Computed values

MS0 gives Fe substituting for Ti (site 1 of 2) in BaTiO3 [C2221] (1 in 6) a total spin moment m_s of the cell of 2 μ_B and a largest atomic spin magnetic moment of 1.667 μ_B.
PBEsol predicts that Ag substituting for W in WAlO4 [C2/m] (1 in 8) has a total spin moment m_s of the cell of 1 μ_B and a largest atomic spin magnetic moment of 0.433 μ_B.
PBEsol gives the Y_{Ca} defect in cubic pyrochlore Ca2Nb2O7 (1 in every 8 substituted) (remark: doubtful: the moment doesn't fit the electron count, so bands are partly filled on this k-mesh) a total spin moment m_s of the cell of 0.555 μ_B and a largest atomic spin magnetic moment of 0.113 μ_B.
PBEsol gives the V_{H} (q = 0) defect (site 1 of 5) in Engel's salt (KMgH9C2O10) (46-atom simulation cell) a total spin moment m_s of the cell of 1 μ_B and a largest atomic spin magnetic moment of 0.220 μ_B.
r²SCAN gives the N_{O} defect in SrHOBr [C2/m, #12] (1 in every 8 substituted) a total spin moment m_s of the cell of 1 μ_B and a largest atomic spin magnetic moment of 0.284 μ_B.
RS-DDH gives a neutral B vacancy (site 1 of 2) in ErAl3B4O12 [R32] (40-atom cell) a total spin moment m_s of the cell of 9 μ_B and a largest atomic spin magnetic moment of 2.977 μ_B.
PBEsol predicts that a neutral S interstitial in KH3Cu2S2O10 [C2/m] (36-atom cell) has a total spin moment m_s of the cell of 2 μ_B and a largest atomic spin magnetic moment of 0.614 μ_B.
r²SCAN predicts that the Lu_{Ta} defect in fergusonite GdTaO4 [C2/c, #15] (1 in every 4 substituted) has a total spin moment m_s of the cell of 26 μ_B and a largest atomic spin magnetic moment of 6.923 μ_B.
MS1 gives a vanadium substitutional on gallium in hexagonal InGaO3 [P63/mmc, #194] (1 in every 6 substituted) a total spin moment m_s of the cell of 2 μ_B and a largest atomic spin magnetic moment of 1.827 μ_B.
HSE06 predicts that the Vac_{V} (q = 0) defect in BaV2F6 [P-31m, #162] (27-atom simulation cell) (remark: not the ground state) has a total spin moment m_s of the cell of 13 μ_B and a largest atomic spin magnetic moment of 2.401 μ_B.
r²SCAN predicts that a vanadium substitutional on zinc in Cd2HgZnTe4 [Amm2, #38] (1 in every 4 substituted) has a total spin moment m_s of the cell of 3 μ_B and a largest atomic spin magnetic moment of 2.678 μ_B.
TM gives the Na_{Hg} (q = 0) defect in NaHgSe [C2/m, #12] (24-atom simulation cell) a total spin moment m_s of the cell of 1 μ_B and a largest atomic spin magnetic moment of 0.240 μ_B.
r2SCAN+D3(BJ)-ATM predicts that the Hg_{Na} (q = 0) defect in Na2HgBr4 [Cmmm, #65] (28-atom simulation cell) has a total spin moment m_s of the cell of 1 μ_B and a largest atomic spin magnetic moment of 0.449 μ_B.
EV93 predicts that the Pt_{Ga} defect in β-GaN (1 in every 27 substituted) has a total spin moment m_s of the cell of 3 μ_B and a largest atomic spin magnetic moment of 1.375 μ_B.
HSE06 gives a neutral Cs vacancy in CsHg2InTe4 [I222] (32-atom cell) a total spin moment m_s of the cell of 1 μ_B and a largest atomic spin magnetic moment of 0.073 μ_B.
r2SCAN0 predicts that the F_{i} (q = 0) defect in Cs3KAu2P2 [Pm, #6] (32-atom simulation cell) has a total spin moment m_s of the cell of 1 μ_B and a largest atomic spin magnetic moment of 0.298 μ_B.